Computed values

| Crystal | Functional | Most stable charge with Fermi level in mid gap [e] | Highest stable charge [e] | Lowest stable charge [e] |
|---|---|---|---|---|
| Mg on Se's site in free-standing monolayer 2H-WSe2 | DFT-HSE06 | 0.00 | 1 | -1 |